Computed values

According to CCSD(T)//ωB97X-D3(BJ), the gas-phase dissociative ionization e⁻ + Ni(CO)2(NCMe) → Ni(CO)2 + MeCN⁺ + 2 e⁻ (NCMe: acetonitrile) (remark: not checked against measurements; some of this molecule's thresholds have a large triples correction) has a 0 K thermochemical limit for the reaction of 13.25 eV.